{"formula": "anticotunnite Li2O", "case": "under uniaxial strain of +1.5% in the [001] direction, other dimensions fixed", "xc": "r2SCAN-L", "calculated energy gap [eV]": 6.11, "measured": "unstrained Li2O (Fm-3m): band gap = 8.0 eV (single crystal)"}
{"formula": "K2LiScBr6", "sg": "I4/m", "xc": "r²SCAN", "calculated energy gap [eV]": 3.57}
{"formula": "BaScPd2Sb2", "sg": "P-3m1", "xc": "MS-PBEl", "calculated energy gap [eV]": 0.00}
{"formula": "rhombohedral TaRu4NiAl2 intermetallic", "sg": "R-3m", "xc": "HSE", "calculated energy gap [eV]": 0.00}
{"formula": "Ru4CuAl5", "sg": "P4/mmm", "case": "+3% uniaxial strain along [100]", "xc": "GGA-PBEsol", "calculated energy gap [eV]": 0.00}
{"formula": "PdP2F12", "sg": "P-1", "xc": "HSE", "calculated energy gap [eV]": 3.17}
{"formula": "monoclinic SbSe2", "sg": "C2/m", "case": "(001) in-plane biaxial strain of +1%", "xc": "TASK", "calculated energy gap [eV]": 1.54}
{"formula": "RbLiHgSe2", "sg": "I-4m2", "xc": "DFT-LDA", "calculated energy gap [eV]": 0.60}